When LiPd (10-10) on a rhombohedral InSe (0001) substrate is calculated with r2SCAN+rVV10, the d_min (film–substrate) is 2.42 Å and the interface dipole (ID) is 0.0582 eV. We ran r²SCAN on a-SiO2/(Al,B)Ox/a-HfO2 (Al:B = 50:50 in the interlayer) (remark: a learned potential made the glass) and found that its increase in stack thickness is 2.06 Å and its (E − E_crystalline oxide) per cation is 0.246 eV.